monoclinic ordered In0.5Ga0.5Se0.5Te0.5 [Cm] was studied in optB88-vdW, where its density of states within about 0.4 eV of the Fermi level equals 0.408 states/eV per atom.
orthorhombic V2O3 (vanadium oxide) [Pnma] (fixed Ti2O3 cell) was studied in TPSS, where its density of states within about 0.4 eV of the Fermi level equals 0.548 states/eV per atom, its spin polarisation near the Fermi level equals 70.33 % and its largest spin moment on one atom equals 1.722 μB. When unstrained V2O3 (monoclinic, C2/c) is measured, the ordered moment is 1.2 μB (for V, antiferromagnetic phase).
trigonal Cu7MgS6Se2 [P3m1] was studied in GGA-PBEsol, where its density of states within about 0.4 eV of the Fermi level equals 0.712 states/eV per atom.
hexagonal AlC4GeTa6 [P-6m2] was studied in rev-vdW-DF2, where its density of states within about 0.4 eV of the Fermi level equals 0.320 states/eV per atom.
cubic LiAg2Al intermetallic [Pm-3m] was studied in GGA-PBEsol (remark: doubtful), where its density of states within about 0.4 eV of the Fermi level equals 0.298 states/eV per atom.
Within rev-vdW-DF2, Pt4S3Se5 [P3m1] is found to have a density of states within about 0.4 eV of the Fermi level of 0.256 states/eV per atom.
monoclinic CNb6P5 [P2/m] was studied in GGA-PBEsol, where its density of states within about 0.4 eV of the Fermi level equals 0.565 states/eV per atom.
monoclinic Cr6C5 (chromium carbide) [C2/m] was studied in GGA-PBEsol, where its density of states within about 0.4 eV of the Fermi level equals 1.006 states/eV per atom.
TaNbW2As8 [Cm] (-1% biaxial strain in the (100) plane) was studied in GGA-PBEsol, where its density of states within about 0.4 eV of the Fermi level equals 0.327 states/eV per atom, its energy relative to the unstrained cell equals 3.417 meV/atom and its mean in-plane stress, positive in tension equals -3.151 GPa.
Within DFT-LDA, trigonal C7GeSn8 [P3m1] (remark: doubtful) is found to have a density of states within about 0.4 eV of the Fermi level of 0.121 states/eV per atom.
tetragonal FFeO3Sr2 [P4/nmm] ((001)-plane biaxial strain: +1%) was studied in GGA-PBE (remark: doubtful), where its density of states within about 0.4 eV of the Fermi level equals 0.256 states/eV per atom, its spin polarisation near the Fermi level equals -59.80 % and its energy relative to the unstrained cell equals 1.036 meV/atom.
Within r²SCAN+rVV10, monoclinic ordered MoSe0.75Te1.25 [Pm] (remark: doubtful: the average over energy may be far from the value at the Fermi level itself, and can even change the other way) is found to have a density of states within about 0.4 eV of the Fermi level of 0.312 states/eV per atom.